- half-Heusler ZrPdPb: hybrid DFT (HSE06) calculated bandgap energy 0.5 eV
- humboldtine (FeC₂O₄·2H₂O): hybrid DFT (HSE06) calculated bandgap energy 2.7 eV
- Na₂AgF₄ in P2₁/c: DFT (r2SCAN) (remark: the magnetic order is undecided) net spin moment 0.1 Bohr magnetons per atom
- KErSe2 in R-3m: r²SCAN+rVV10 crystallographic density D_x 5.43 g cm⁻³, energy above the convex hull of competing phases -200 meV atom⁻¹
- (101̄7)-oriented ScTi₄N₅ surface in R3̄m: DFT (r2SCAN) surface energy γ 1.9 J m⁻²
- perovskite SmCrO₃: r²SCANh (remark: 4f levels left out) E_g (r2SCANh) 3.87 eV, offset of the lowest direct bandgap above the fundamental bandgap with the r2SCANh hybrid functional 0.06 eV
- ZrCoGe in Pnma: r²SCAN+rVV10 maximum magnetic moment on an individual atom 1.17 Bohr magnetons, magnetization 0.00 T, unsigned degree of spin polarisation at E_F 0.00 %, energetic preference for ferromagnetism over the lowest-lying alternative ordering -10 meV per magnetic atom
- LiFeSi4O10 in P2/c: r²SCAN+U mean atomic volume 14 A^3/atom